{"compound": "CoNiCu₂", "space_group": "P3m1, trigonal", "method": "HSE06", "remark": "doubtful", "formation enthalpy [eV per atom]": 0.02}
{"compound": "Zr₄TaS₁₀", "space_group": "C2/m, monoclinic", "method": "rVV10", "formation enthalpy [eV per atom]": -1.57}
{"compound": "KSrBi", "space_group": "P63/mmc", "method": "r²SCAN", "formation enthalpy [eV per atom]": -0.88}
{"compound": "CaTi₂InGa₃", "space_group": "Fmm2, orthorhombic", "method": "PET-OMat-S (machine-learned potential)", "formation enthalpy [eV per atom]": -0.38}
{"compound": "Ca₂SiTeSe₃", "space_group": "Amm2, orthorhombic", "method": "HSE06", "remark": "doubtful: it includes the strain energy of another functional's geometry", "formation enthalpy [eV per atom]": -1.20}
{"compound": "PtNiGa", "space_group": "C2/m, monoclinic", "method": "r²SCAN", "formation enthalpy [eV per atom]": -0.49}
{"compound": "TaNbC", "space_group": "P3m1, trigonal", "method": "PBEsol", "formation enthalpy [eV per atom]": -0.61}
{"compound": "RhMn₃Se₈", "space_group": "P3̄m1, trigonal", "method": "SOGGA11", "remark": "doubtful: it includes the strain energy of another functional's geometry", "formation enthalpy [eV per atom]": -0.35}
{"compound": "La₂ZnPtO₆", "space_group": "P2₁/c, monoclinic", "method": "MACE-MPA-0+D3(BJ) (machine-learned potential)", "formation enthalpy [eV per atom]": -2.42}
{"compound": "Ti2TaSn", "space_group": "P4/mmm", "method": "HSE06", "remark": "doubtful: it includes the strain energy of another functional's geometry", "formation enthalpy [eV per atom]": -0.28}
{"compound": "NbNi₂Te₂Se", "space_group": "P2₁/m, monoclinic", "method": "rVV10", "formation enthalpy [eV per atom]": -0.36}
{"compound": "SrCa₃Ru₂Ga₂", "space_group": "Cm, monoclinic", "method": "HSE06", "formation enthalpy [eV per atom]": -0.21}